| formula | space group | method | permittivity at 633 nm (ε1) | permittivity at 633 nm (ε2) |
|---|---|---|---|---|
| HfCo2Au | P4/mmm | r2SCAN meta-GGA | 15 | 35 |
| ScMg3Pt12 | P4/mmm | r2SCAN meta-GGA | 1.4 | 24 |
| Pd<sub>4</sub>Pt<sub>5</sub>Ga<sub>4</sub> | I4/m | r2SCAN meta-GGA | -5.7 | 20 |
| CaYMgZn | F-43m | r2SCAN meta-GGA | -1.2 | 11 |
| Y<sub>4</sub>P<sub>3</sub>Te | P6<sub>3</sub>/mmc | r2SCAN meta-GGA | 9.6 | 5.2 |
| PtZn<sub>2</sub>In | P6<sub>3</sub>/mmc | r2SCAN meta-GGA | 2.5 | 20 |
| MgGa<sub>5</sub> | C2/m | r2SCAN meta-GGA | -44 | 27 |
| TiNbSe<sub>4</sub> | C2/m | r2SCAN+rVV10 | 1.2 | 7.0 |
| Nb<sub>5</sub>Rh<sub>6</sub>Au | Immm | r2SCAN meta-GGA | -1.5 | 33 |
| VMo<sub>2</sub> | I4/mmm | r2SCAN meta-GGA | 0.50 | 28 |
| La<sub>2</sub>YIn<sub>9</sub> | P4/mmm | r2SCAN meta-GGA | -19 | 25 |
| TiTa<sub>2</sub>Nb | Fm-3m | r2SCAN meta-GGA | -2.7 | 11 |